Simulation summary

Q: What does rev-vdW-DF2 give for Al/Rh-terminated RhAl(110) with one Al atom 4.3 Å below the surface replaced by H (H sitting off-center within the vacancy, E_f of the vacancy included)?
A: The height of H relative to the top atomic plane of the clean surface is -3.25 Å, the deviation of the hydrogen atom from the regular lattice position is 1.06 Å, the nearest-neighbor H–Rh distance is 1.74 Å, the atoms-in-molecules (AIM) charge of hydrogen is -0.09 e and the maximum host-atom displacement is 0.08 Å.